DFT results

Crystal & Space group & lab value & Functional & Remark & Heat of formation [eV per atom] \\
\hline
AuCuSn$_{2}$ & P$\bar{6}$m2, hexagonal & - & TPSS & doubtful: it includes the strain energy of another functional's geometry & -0.09 \\
Mn$_{2}$HgTe$_{3}$ & I$\bar{4}$m2, tetragonal & - & PET-OMat-S (machine-learned potential) & not the ground state & -0.12 \\
In$_{3}$GaSb$_{2}$As$_{2}$ & Pmm2, orthorhombic & - & PET-MAD-S 1.6 (machine-learned potential) & - & -0.28 \\
Ni$_{5}$Zn$_{2}$Al$_{3}$ & P4/mmm, tetragonal & - & PBE & - & -0.50 \\
titanium monoxide & Fm$\bar{3}$m, cubic & formation enthalpy -519.7 kJ/mol, or -2.693 eV/atom (cubic, 298 K) & PBE & - & -2.36 \\
HfGeTi$_{2}$O$_{8}$ & Pmm2, orthorhombic & - & PBE & doubtful: it includes the strain energy of another functional's geometry & -2.66 \\
CaZrCo$_{5}$Ni$_{5}$ & Cmm2, orthorhombic & - & MACE-MPA-0 (machine-learned potential) & - & -0.05 \\
WMoSe$_{2}$Te$_{2}$ & P$\bar{6}$m2, hexagonal & - & LDA & doubtful: it includes the strain energy of another functional's geometry & -0.38 \\
V2IrC2 & Cmcm & - & PBE & - & 0.05 \\
AgCuAuSn & F$\bar{4}$3m, cubic & - & LDA & - & 0.03 \\
La$_{2}$MgPb & P6$_{3}$/mmc, hexagonal & - & PBEsol & - & -0.23 \\
Pb$_{3}$HfTi$_{2}$O$_{9}$ & Cmmm, orthorhombic & - & MACE-MPA-0+D3(BJ) (machine-learned potential) & - & -2.58 \\